Mg4BAsSe4 (Pca2_1) by r2SCAN+rVV10 → calculated minimum direct band gap 1.42 eV
AlV7Ti4 (P-3m1) by r2SCAN meta-GGA → ΔHf -0.14 eV/atom
Mo2ScN3 (P1), without spin polarization by r2SCAN meta-GGA → volumetric mass density 6.97 g/cm^3, E_coh per atom 5.98 eV/atom, density of states at the Fermi level 0.246 per eV per atom
Sc2GeSe4 (Fd-3m) by the Wannier-Mott model (on r2SCAN's masses and permittivity) (remark: by the Wannier-Mott model) → calculated exciton binding energy included in the optical gap 0.02 eV
MoWO2Cl4 (C2/m) by r2SCAN+U+rVV10 → site magnetic moment (max.) 1.57 Bohr magnetons, net magnetization 0.00 T, magnetic energy difference ΔE = E_other − EFM (lowest-energy other order) -17 meV per magnetic atom
Y2SiI2 (P-3m1) by r2SCAN meta-GGA → compression modulus 19 GPa
Ga3Mn10Ge3 (P-62m) by GGA-PBEsol → mean atomic volume 13.1 A^3/atom
TaGd2O5 (P6_3/mmc) by r2SCAN meta-GGA (remark: the magnetic order is undecided) → site magnetic moment (max.) 6.81 Bohr magnetons, net magnetization 0.00 T, modulus of the electron spin polarization P(EF) 0.00 %, magnetic energy difference ΔE = E_other − EFM (lowest-energy other order) -3 meV per magnetic atom
CuInAlTe4 (P-1) by r2SCAN+rVV10 → volumetric mass density 5.49 g/cm^3, energy relative to competing phases 22 meV/atom, E_coh per atom 3.29 eV/atom
Ru2N2F3 (C2/c) by r2SCAN+rVV10 → calculated energy band gap 0.00 eV
Fe2Mg3NaH12 (Pn-3m) by r2SCAN meta-GGA → ΔHf -0.22 eV/atom
In6NiCo3 (Cm) by r2SCAN meta-GGA → site magnetic moment (max.) 1.49 Bohr magnetons, net magnetization 0.00 T, modulus of the electron spin polarization P(EF) 0.00 %
V2CuS4 (Fd-3m) by r2SCAN meta-GGA → ΔHf -1.00 eV/atom
Au7Pd3Ni (Cm) by r2SCAN meta-GGA → magnetic moment 0.00 μB per atom
FeBiCaO4 (Pca2_1) by r2SCAN+U → calculated minimum direct band gap 2.42 eV
Ga2Pt2Te5 (P-3m1) by r2SCAN+rVV10 → volumetric mass density 8.12 g/cm^3, energy relative to competing phases 28 meV/atom, E_coh per atom 3.85 eV/atom, density of states at the Fermi level 0.15 per eV per atom
OI-hafnium(IV) oxide by r2SCAN meta-GGA → magnetic moment 0.00 μB per atom
WMnZn2S6 (P1) by r2SCAN+rVV10 → site magnetic moment (max.) 3.04 Bohr magnetons, net magnetization 0.00 T, modulus of the electron spin polarization P(EF) 0.00 %, magnetic energy difference ΔE = E_other − EFM (lowest-energy other order) -36 meV per magnetic atom
Y9C (P6_3/mcm) by r2SCAN meta-GGA → ΔHf -0.09 eV/atom
NiPd (R-3m), double counting: fixed, kelvin: 600 by PBEsol+DMFT at 600 K with a fixed double counting → proportion of states on the magnetic ions at the poorer edge of the DMFT band gap, defined as 0 if the gap is absent or set by a broad band 0.00 %
Mn3BeO4 (Pmn2_1) by r2SCAN+U → mean atomic volume 11.3 A^3/atom
Na2Zr2As2O (I4/mmm) by r2SCAN meta-GGA → mean atomic volume 20.7 A^3/atom
Cu4SiTe4 (P222_1) by HSEsol → mean atomic volume 22.4 A^3/atom
TiAl2Mn5K3O16 (P-1) by HSE06 hybrid DFT → calculated minimum direct band gap 2.08 eV
Ti2ZnGeS6 (Pmn2_1) by r2SCAN+rVV10 → ΔHf -1.11 eV/atom
TaLi2O3 (Pmc2_1) by r2SCAN meta-GGA → calculated energy band gap 1.41 eV
chalcopyrite copper thiogallate by r2SCAN meta-GGA → ΔHf -0.71 eV/atom
Bi2Ba2OSe4 (C2/m) by r2SCAN meta-GGA → calculated energy band gap 0.59 eV
AlGa2Co2 (P-3m1) by r2SCAN meta-GGA → ΔHf -0.23 eV/atom
GaPtNi6 (P4/mmm) by GGA-PBEsol → volumetric mass density 11.23 g/cm^3, energy relative to competing phases 45 meV/atom, density of states at the Fermi level 1.63 per eV per atom
SrFeCuAs2 (P3m1) by r2SCAN meta-GGA → mean atomic volume 21.0 A^3/atom
V8WGe (P2/m), (100) surface by r2SCAN meta-GGA → γ_surf 2.49 J m-2